Computed values

| Formula | Symmetry | Theory | Result |
|---|---|---|---|
| Br7Rh3Te | P3m1, No. 156 | r2SCAN+rVV10 shifted to the HSE06 gap | n∞ 2.68; high-frequency relative permittivity 7.20; refractive index n (λ = 589 nm) 3.19; optical birefringence (λ → ∞) 0.217; birefringence at a wavelength of 589 nm 0.232; absorption threshold for vertical transitions at α = 1 μm⁻¹ 2.19 eV |
| C13H14N2O3 | P21, No. 4 | r2SCAN+rVV10 | energy above hull (E_hull) 222 meV per atom; atomisation energy per atom 4.91 eV/atom; density 1.37 g/cc |
| CaHK3O8P2 | C2/m, No. 12 | r2SCAN meta-GGA | B/G 1.65; longitudinal speed of sound 6.13 km s⁻¹; transverse sound velocity 3.55 km s⁻¹; mean sound speed 3.94 km s⁻¹; θD 488 K; minimum lattice thermal conductivity 1.3 W/m·K |
| F5MgNi | P21/c, No. 14 | r2SCAN+U | C44 38.7 GPa; C55 38.2 GPa; C66 85.5 GPa; C15 3.5 GPa; C25 5.6 GPa; C35 -10.1 GPa |
| C15H15MnN5O4 | P-1 | r2SCAN+rVV10 | formation enthalpy -0.3 eV/atom |
| Mg4Rh3Pd | I4/mmm | r2SCAN meta-GGA | shear modulus μ 62.4 GPa; elastic modulus 160 GPa; Poisson's ratio (μ) 0.28; density 7.13 g/cc; modulus of hydrostatic compression 123 GPa; universal anisotropy index A^U 0.27 |
| Au4Ge3Sr2Zn | P-4m2, No. 115 | r2SCAN meta-GGA | CIE 1976 lightness 81; CIELAB a* (+ red, − green) -6; CIELAB b* 3; C* 7 |
| Ba2NpS6Sc | P21/c, No. 14 | r2SCAN+rVV10 | modulus of the scandium nuclear quadrupole coupling e²Qq/h 2.15 MHz; Sc NQR frequency ν_NQR (highest line) 0.460 MHz |
| Na3PmBi2Te6 | C2/m | r2SCAN+rVV10 | m*_DOS (electrons) 1.9 m_e; conduction band effective density of states Nc at 300 K 6.6e+19 cm^-3; energy separation to the next conduction band 0.13 eV; hole effective mass 0.58 m_e; mdh* 1.2 m_e; valence-band effective DOS at 300 K 3.5e+19 cm^-3 |
| OTe2Y2 | C2/m, No. 12 | HSE06 hybrid DFT | computed band gap Eg 0.8 eV |
| Br6Cu2Pu | P21/c, No. 14 | r2SCAN+U+rVV10 | saturation magnetization 0.18 T |
| C13H12CrO5 | P-1 | r2SCAN+rVV10 | dNN(H–C) 1.08 Å; dNN(C–O) 1.16 Å; C–C nearest-neighbor distance 1.40 Å; dNN(Cr–C) 1.81 Å |